DFT results

Formula  Symmetry  Method  Remark  Mixing energy relative to Cu₄Zn₂Sn₂SeS₃Te₄ and Cu₄Zn₂Ge₂SeS₃Te₄ in the Cm structure [meV per atom]
Cu₄Zn₂SnGeSeS₃Te₄  Cm  HSE06  doubtful: it includes the strain energy of another functional's geometry  5.178